Bi2In2Se5 (P-3m1, No. 164) / hybrid DFT (HSE06) (remark: doubtful: it includes the strain energy of another functional's geometry) / ΔE_f: -0.4 eV atom⁻¹
AlGa2Sb2As (C222_1, No. 20) / PET-MAD-S 1.6 (machine-learned potential) / ΔE_f: -0.3 eV atom⁻¹
Cu2MgBaP2 (P-3m1, No. 164) / hybrid DFT (HSE06) (remark: doubtful: it includes the strain energy of another functional's geometry) / ΔE_f: -0.7 eV atom⁻¹
Al7Ti (Fm-3m, No. 225) / r²SCAN+D3(BJ)-ATM / ΔE_f: -0.2 eV atom⁻¹
Y4Pt4Ga (C2/m) / hybrid DFT (HSE06) / ΔE_f: -1.3 eV atom⁻¹
Cu5Zn4In (P4/mmm) / r²SCAN+SOC (remark: doubtful: it includes the strain energy of another functional's geometry) / ΔE_f: -0.1 eV atom⁻¹
In7P2AsSb4 (R3m, No. 160) / PET-OMAD-S (machine-learned potential) / ΔE_f: -0.1 eV atom⁻¹
ZnSnSe2 (P3m1, No. 156) / r²SCAN+rVV10 / ΔE_f: -0.5 eV atom⁻¹
ScCuS2 (I-42d, No. 122) / PET-OMAD-S (machine-learned potential) / ΔE_f: -1.2 eV atom⁻¹
ZrW2S5Te (Cm, No. 8) / PET-MAD-S 1.6+D3(BJ) (machine-learned potential) / ΔE_f: -1.1 eV atom⁻¹
SnMg2S2Te (I4/mmm, No. 139) / hybrid DFT (HSE06) (remark: doubtful: it includes the strain energy of another functional's geometry) / ΔE_f: -0.8 eV atom⁻¹
Gd2Ni2In (P4/mbm) / DFT-PBEsol / ΔE_f: -0.5 eV atom⁻¹